Relaxed structures from a DFT study of the etch step *Re + *O → ReO(g) (the Re is an adatom, and takes O from the terrace) on Re(0001) with 1.0 O per nm² on its terrace

They can include metastable forms and reference structures, such as a clean host or a free molecule. Learned potentials proposed many of the starting structures, and made any amorphous part.

A slab (1 O and 65 Re atoms), relaxed in r2SCAN+rVV10 with the first 32 atoms held:
66
Lattice="11.006 0 0 -5.503 9.5315 0 0 0 20" pbc="T T F"
Re 0 1.589 6
Re 2.752 1.589 6
Re 5.503 1.589 6
Re 8.255 1.589 6
Re -1.376 3.971 6
Re 1.376 3.971 6
Re 4.127 3.971 6
Re 6.879 3.971 6
Re -2.752 6.354 6
Re 0 6.354 6
Re 2.752 6.354 6
Re 5.503 6.354 6
Re -4.127 8.737 6
Re -1.376 8.737 6
Re 1.376 8.737 6
Re 4.127 8.737 6
Re 1.376 0.794 8.226
Re 4.127 0.794 8.226
Re 6.879 0.794 8.226
Re 9.63 0.794 8.226
Re 0 3.177 8.226
Re 2.752 3.177 8.226
Re 5.503 3.177 8.226
Re 8.255 3.177 8.226
Re -1.376 5.56 8.226
Re 1.376 5.56 8.226
Re 4.127 5.56 8.226
Re 6.879 5.56 8.226
Re -2.752 7.943 8.226
Re 0 7.943 8.226
Re 2.752 7.943 8.226
Re 5.503 7.943 8.226
Re -0.001 1.589 10.513
Re 2.752 1.593 10.457
Re 5.505 1.585 10.547
Re 8.257 1.594 10.517
Re -1.378 3.972 10.511
Re 6.887 3.966 10.508
Re -2.748 6.356 10.514
Re 0 6.354 10.478
Re 5.501 6.353 10.476
Re -4.129 8.732 10.513
Re -1.372 8.738 10.513
Re 1.372 8.738 10.503
Re 4.133 8.736 10.507
Re 1.372 3.975 10.568
Re 4.127 3.962 10.562
Re 2.756 6.352 10.554
Re 1.364 0.785 12.594
Re 4.087 0.786 12.645
Re 6.935 0.766 12.642
Re 9.629 0.793 12.596
Re -0.014 3.158 12.623
Re 8.293 3.2 12.591
Re -1.389 5.563 12.609
Re 6.887 5.564 12.592
Re -2.746 7.949 12.6
Re -0.003 7.913 12.589
Re 5.499 7.946 12.61
Re 2.748 7.955 12.596
Re 2.703 3.104 12.706
Re 5.533 3.239 12.661
Re 1.323 5.606 12.729
Re 4.179 5.577 12.723
O 5.533 1.579 13.814
Re 2.733 4.731 14.464

A slab (1 O and 65 Re atoms), relaxed in r2SCAN+rVV10 with the first 32 atoms held:
66
Lattice="11.006 0 0 -5.503 9.5315 0 0 0 20" pbc="T T F"
Re 0 1.589 6
Re 2.752 1.589 6
Re 5.503 1.589 6
Re 8.255 1.589 6
Re -1.376 3.971 6
Re 1.376 3.971 6
Re 4.127 3.971 6
Re 6.879 3.971 6
Re -2.752 6.354 6
Re 0 6.354 6
Re 2.752 6.354 6
Re 5.503 6.354 6
Re -4.127 8.737 6
Re -1.376 8.737 6
Re 1.376 8.737 6
Re 4.127 8.737 6
Re 1.376 0.794 8.226
Re 4.127 0.794 8.226
Re 6.879 0.794 8.226
Re 9.63 0.794 8.226
Re 0 3.177 8.226
Re 2.752 3.177 8.226
Re 5.503 3.177 8.226
Re 8.255 3.177 8.226
Re -1.376 5.56 8.226
Re 1.376 5.56 8.226
Re 4.127 5.56 8.226
Re 6.879 5.56 8.226
Re -2.752 7.943 8.226
Re 0 7.943 8.226
Re 2.752 7.943 8.226
Re 5.503 7.943 8.226
Re -0.004 1.599 10.507
Re 2.751 1.581 10.535
Re 5.491 1.594 10.492
Re 8.254 1.593 10.519
Re -1.376 3.974 10.509
Re 1.375 3.98 10.494
Re 6.879 3.987 10.503
Re 5.511 6.349 10.499
Re -2.75 6.354 10.523
Re -0.01 6.356 10.521
Re 2.733 6.356 10.473
Re -4.123 8.736 10.495
Re -1.384 8.731 10.509
Re 1.373 8.742 10.502
Re 4.122 8.74 10.513
Re 4.123 3.971 10.597
Re 4.183 0.747 12.632
Re 1.329 0.757 12.63
Re 6.887 0.787 12.596
Re 9.635 0.802 12.599
Re -0.032 3.198 12.587
Re 8.269 3.167 12.604
Re -1.37 5.557 12.625
Re 1.389 5.561 12.591
Re 6.857 5.556 12.622
Re -2.756 7.889 12.594
Re -0.004 7.937 12.604
Re 2.74 7.979 12.601
Re 5.523 7.969 12.582
Re 2.707 3.214 12.746
Re 5.593 3.164 12.728
Re 4.114 5.669 12.711
O 2.732 1.481 13.842
Re 4.253 4.131 14.456

A slab (1 O and 65 Re atoms), relaxed in r2SCAN+rVV10 with the first 32 atoms held:
66
Lattice="11.006 0 0 -5.503 9.5315 0 0 0 20" pbc="T T F"
Re 0 1.589 6
Re 2.752 1.589 6
Re 5.503 1.589 6
Re 8.255 1.589 6
Re -1.376 3.971 6
Re 1.376 3.971 6
Re 4.127 3.971 6
Re 6.879 3.971 6
Re -2.752 6.354 6
Re 0 6.354 6
Re 2.752 6.354 6
Re 5.503 6.354 6
Re -4.127 8.737 6
Re -1.376 8.737 6
Re 1.376 8.737 6
Re 4.127 8.737 6
Re 1.376 0.794 8.226
Re 4.127 0.794 8.226
Re 6.879 0.794 8.226
Re 9.63 0.794 8.226
Re 0 3.177 8.226
Re 2.752 3.177 8.226
Re 5.503 3.177 8.226
Re 8.255 3.177 8.226
Re -1.376 5.56 8.226
Re 1.376 5.56 8.226
Re 4.127 5.56 8.226
Re 6.879 5.56 8.226
Re -2.752 7.943 8.226
Re 0 7.943 8.226
Re 2.752 7.943 8.226
Re 5.503 7.943 8.226
Re 0.001 1.593 10.497
Re 5.502 1.593 10.497
Re 8.255 1.594 10.516
Re -1.377 3.974 10.521
Re 1.382 3.96 10.485
Re 4.121 3.96 10.484
Re 6.881 3.974 10.521
Re -2.751 6.357 10.506
Re 0.002 6.366 10.496
Re 5.501 6.366 10.496
Re -4.119 8.738 10.518
Re -1.383 8.738 10.517
Re 1.371 8.731 10.49
Re 4.133 8.731 10.49
Re 2.752 1.582 10.559
Re 2.752 6.35 10.593
Re 6.872 0.811 12.588
Re 9.637 0.811 12.588
Re -0.046 3.188 12.583
Re 2.751 3.243 12.639
Re 5.549 3.188 12.582
Re 8.255 3.169 12.618
Re -1.378 5.571 12.603
Re 6.881 5.571 12.603
Re -2.751 7.897 12.599
Re 0.009 7.947 12.589
Re 5.495 7.947 12.589
Re 1.322 0.769 12.657
Re 4.182 0.769 12.656
Re 1.331 5.52 12.715
Re 4.173 5.52 12.717
Re 2.752 8.029 12.722
O 2.752 1.602 13.808
Re 2.75 6.385 14.449

A slab (1 O and 65 Re atoms), relaxed in r2SCAN+rVV10 with the first 32 atoms held:
66
Lattice="11.006 0 0 -5.503 9.5315 0 0 0 22.5" pbc="T T F"
Re 0 1.589 6
Re 2.752 1.589 6
Re 5.503 1.589 6
Re 8.255 1.589 6
Re -1.376 3.971 6
Re 1.376 3.971 6
Re 4.127 3.971 6
Re 6.879 3.971 6
Re -2.752 6.354 6
Re 0 6.354 6
Re 2.752 6.354 6
Re 5.503 6.354 6
Re -4.127 8.737 6
Re -1.376 8.737 6
Re 1.376 8.737 6
Re 4.127 8.737 6
Re 1.376 0.794 8.226
Re 4.127 0.794 8.226
Re 6.879 0.794 8.226
Re 9.63 0.794 8.226
Re 0 3.177 8.226
Re 2.752 3.177 8.226
Re 5.503 3.177 8.226
Re 8.255 3.177 8.226
Re -1.376 5.56 8.226
Re 1.376 5.56 8.226
Re 4.127 5.56 8.226
Re 6.879 5.56 8.226
Re -2.752 7.943 8.226
Re 0 7.943 8.226
Re 2.752 7.943 8.226
Re 5.503 7.943 8.226
Re 0 1.593 10.497
Re 5.502 1.593 10.496
Re 8.255 1.595 10.516
Re -1.377 3.974 10.52
Re 1.382 3.96 10.484
Re 4.121 3.96 10.484
Re 6.881 3.975 10.52
Re -2.752 6.357 10.505
Re 0.002 6.366 10.496
Re 5.501 6.366 10.496
Re -4.12 8.737 10.517
Re -1.383 8.737 10.517
Re 1.371 8.731 10.491
Re 4.132 8.731 10.491
Re 2.751 1.582 10.559
Re 2.752 6.35 10.594
Re 6.872 0.811 12.589
Re 9.636 0.812 12.589
Re -0.046 3.187 12.583
Re 2.751 3.243 12.638
Re 5.549 3.188 12.581
Re 8.254 3.169 12.618
Re -1.378 5.571 12.601
Re 6.88 5.571 12.602
Re -2.751 7.896 12.598
Re 0.009 7.947 12.589
Re 5.494 7.948 12.59
Re 1.321 0.768 12.656
Re 4.181 0.769 12.655
Re 1.33 5.52 12.717
Re 4.172 5.52 12.715
Re 2.752 8.029 12.723
O 2.752 1.602 13.805
Re 2.751 6.386 14.449

A molecule (1 O and 1 Re atoms, net moment 1 μB), relaxed in r2SCAN+rVV10:
2
pbc="F F F"
Re 0.046 0.086 -0.817
O -0.046 -0.086 0.817

A molecule (1 O and 1 Re atoms, net moment 5 μB), relaxed in r2SCAN+rVV10:
2
pbc="F F F"
Re -0.029 0.008 -0.864
O 0.029 -0.008 0.864

A slab (1 O and 65 Re atoms), relaxed in r2SCAN+rVV10 with the first 32 atoms held:
66
Lattice="11.006 0 0 -5.503 9.5315 0 0 0 22.5" pbc="T T F"
Re 0 1.589 6
Re 2.752 1.589 6
Re 5.503 1.589 6
Re 8.255 1.589 6
Re -1.376 3.971 6
Re 1.376 3.971 6
Re 4.127 3.971 6
Re 6.879 3.971 6
Re -2.752 6.354 6
Re 0 6.354 6
Re 2.752 6.354 6
Re 5.503 6.354 6
Re -4.127 8.737 6
Re -1.376 8.737 6
Re 1.376 8.737 6
Re 4.127 8.737 6
Re 1.376 0.794 8.226
Re 4.127 0.794 8.226
Re 6.879 0.794 8.226
Re 9.63 0.794 8.226
Re 0 3.177 8.226
Re 2.752 3.177 8.226
Re 5.503 3.177 8.226
Re 8.255 3.177 8.226
Re -1.376 5.56 8.226
Re 1.376 5.56 8.226
Re 4.127 5.56 8.226
Re 6.879 5.56 8.226
Re -2.752 7.943 8.226
Re 0 7.943 8.226
Re 2.752 7.943 8.226
Re 5.503 7.943 8.226
Re -0.001 1.588 10.521
Re 2.75 1.599 10.509
Re 5.499 1.586 10.474
Re 8.259 1.589 10.524
Re -1.374 3.971 10.506
Re 1.384 3.965 10.508
Re 6.88 3.982 10.512
Re -2.752 6.354 10.526
Re -0.005 6.355 10.514
Re 2.747 6.352 10.474
Re 5.513 6.35 10.512
Re -4.127 8.739 10.506
Re -1.378 8.732 10.513
Re 1.373 8.736 10.505
Re 4.13 8.74 10.524
Re 4.119 3.967 10.613
Re 1.376 0.777 12.59
Re 4.143 0.782 12.575
Re 6.899 0.773 12.603
Re 9.642 0.801 12.616
Re -0.016 3.186 12.589
Re 8.268 3.185 12.6
Re -1.384 5.555 12.614
Re 1.374 5.58 12.574
Re 6.881 5.561 12.633
Re -2.76 7.938 12.614
Re -0.006 7.94 12.612
Re 2.743 7.972 12.603
Re 5.517 7.951 12.6
Re 5.578 3.092 12.706
Re 4.091 5.668 12.706
Re 2.709 3.153 12.759
Re 4.429 4.146 14.509
O 2.891 3.258 14.849

A slab (1 O and 65 Re atoms), relaxed in r2SCAN+rVV10 with the first 32 atoms held:
66
Lattice="11.006 0 0 -5.503 9.5315 0 0 0 22.5" pbc="T T F"
Re 0 1.589 6
Re 2.752 1.589 6
Re 5.503 1.589 6
Re 8.255 1.589 6
Re -1.376 3.971 6
Re 1.376 3.971 6
Re 4.127 3.971 6
Re 6.879 3.971 6
Re -2.752 6.354 6
Re 0 6.354 6
Re 2.752 6.354 6
Re 5.503 6.354 6
Re -4.127 8.737 6
Re -1.376 8.737 6
Re 1.376 8.737 6
Re 4.127 8.737 6
Re 1.376 0.794 8.226
Re 4.127 0.794 8.226
Re 6.879 0.794 8.226
Re 9.63 0.794 8.226
Re 0 3.177 8.226
Re 2.752 3.177 8.226
Re 5.503 3.177 8.226
Re 8.255 3.177 8.226
Re -1.376 5.56 8.226
Re 1.376 5.56 8.226
Re 4.127 5.56 8.226
Re 6.879 5.56 8.226
Re -2.752 7.943 8.226
Re 0 7.943 8.226
Re 2.752 7.943 8.226
Re 5.503 7.943 8.226
Re 0.001 1.589 10.525
Re 2.761 1.578 10.492
Re 5.494 1.578 10.492
Re 8.254 1.589 10.525
Re -1.376 3.976 10.505
Re 1.371 3.985 10.492
Re 6.883 3.985 10.492
Re -2.747 6.357 10.524
Re -0.005 6.357 10.524
Re 2.738 6.352 10.492
Re 5.517 6.352 10.492
Re -4.124 8.735 10.505
Re -1.376 8.732 10.524
Re 1.372 8.735 10.505
Re 4.127 8.736 10.525
Re 4.127 3.972 10.605
Re 1.367 0.775 12.598
Re 4.127 0.82 12.603
Re 6.887 0.775 12.598
Re 9.63 0.794 12.621
Re -0.021 3.179 12.598
Re 8.275 3.179 12.598
Re 1.398 5.547 12.603
Re 6.856 5.547 12.603
Re -1.376 5.57 12.613
Re -2.743 7.938 12.613
Re -0.009 7.938 12.614
Re 2.739 7.96 12.598
Re 5.515 7.96 12.598
Re 2.674 3.133 12.702
Re 5.581 3.132 12.702
Re 4.127 5.649 12.702
Re 4.128 3.971 14.538
O 4.131 3.971 16.25

A slab (1 O and 65 Re atoms), relaxed in r2SCAN+rVV10 with the first 32 atoms held:
66
Lattice="11.006 0 0 -5.503 9.5315 0 0 0 22.5" pbc="T T F"
Re 0 1.589 6
Re 2.752 1.589 6
Re 5.503 1.589 6
Re 8.255 1.589 6
Re -1.376 3.971 6
Re 1.376 3.971 6
Re 4.127 3.971 6
Re 6.879 3.971 6
Re -2.752 6.354 6
Re 0 6.354 6
Re 2.752 6.354 6
Re 5.503 6.354 6
Re -4.127 8.737 6
Re -1.376 8.737 6
Re 1.376 8.737 6
Re 4.127 8.737 6
Re 1.376 0.794 8.226
Re 4.127 0.794 8.226
Re 6.879 0.794 8.226
Re 9.63 0.794 8.226
Re 0 3.177 8.226
Re 2.752 3.177 8.226
Re 5.503 3.177 8.226
Re 8.255 3.177 8.226
Re -1.376 5.56 8.226
Re 1.376 5.56 8.226
Re 4.127 5.56 8.226
Re 6.879 5.56 8.226
Re -2.752 7.943 8.226
Re 0 7.943 8.226
Re 2.752 7.943 8.226
Re 5.503 7.943 8.226
Re -0.004 1.587 10.517
Re 8.258 1.587 10.517
Re -1.376 3.974 10.511
Re 1.374 3.973 10.485
Re 6.881 3.973 10.485
Re -2.749 6.353 10.511
Re -0.002 6.353 10.511
Re 2.751 6.358 10.517
Re 5.503 6.358 10.517
Re -4.131 8.735 10.517
Re -1.376 8.734 10.487
Re 1.379 8.735 10.517
Re 4.127 8.737 10.521
Re 2.754 1.589 10.557
Re 5.501 1.589 10.557
Re 4.127 3.969 10.558
Re 1.373 0.792 12.616
Re 6.881 0.792 12.617
Re 9.63 0.787 12.607
Re -0.016 3.175 12.606
Re 8.271 3.176 12.606
Re -1.376 5.561 12.605
Re 1.368 5.575 12.606
Re 4.127 5.562 12.618
Re 6.886 5.575 12.606
Re -2.76 7.93 12.607
Re 0.009 7.93 12.607
Re 2.757 7.946 12.607
Re 5.497 7.946 12.607
Re 4.127 0.706 12.686
Re 2.671 3.222 12.683
Re 5.584 3.223 12.681
Re 4.128 2.392 14.538
O 4.122 2.391 16.246
